| formula | system | method | remark | initial-state O 1s core-level shift (CLS) from the mean O binding energy in the defect-free film [eV] | initial-state O 1s core-level binding energy shift relative to the same atom in the defect-free structure [eV] |
|---|---|---|---|---|---|
| underdense amorphous InGaZnO4 of density 4.75 g/cm³ | O atom (bonded to 1 In and 2 Zn; 3.89 Å from the defect) at an O vacancy (charge +2; the missing O was bonded to 1 In, 1 Ga and 1 Zn; nearest metals Zn at 2.0 Å, In at 2.3 Å, Ga at 2.9 Å, Zn at 3.2 Å and Ga at 3.3 Å) | r²SCAN | not checked against measurements; a learned potential made the glass; without the cell's charged background, about 0.2 eV higher per unit of positive charge; with the core hole its sign may differ | -0.24 | 0.13 |
| non-crystalline In–Ga–Zn oxide with [In]:[Ga]:[Zn] = 2:1:1 | O atom (of a hydroxyl; neighbours Ga at 1.89 Å (which has 4 O), Zn at 2.04 Å (5 O); H at 1.005 Å; 1.0 Å from the defect) at interstitial H (charge +1; as a hydroxyl; nearest metals Zn at 2.3 Å, Ga at 2.4 Å, Zn at 2.9 Å, Zn at 3.0 Å and In at 3.0 Å) | r²SCAN | not checked against measurements; a learned potential made the glass; the structure isn't a minimum in HSE06; without the cell's charged background, about 0.2 eV higher per unit of positive charge; with the core hole its sign may differ | 0.53 | 0.48 |